Simulation summary

| compound | symmetry | method | mean Bader basin volume V_Bader of Ca [Å^3] | mean Bader basin volume V_Bader of Mg [Å^3] | mean Bader basin volume V_Bader of Al [Å^3] |
|---|---|---|---|---|---|
| monoclinic Ca16Mg12Al | #8 | DFT (r2SCAN) | 20.3 | 46.1 | 58.5 |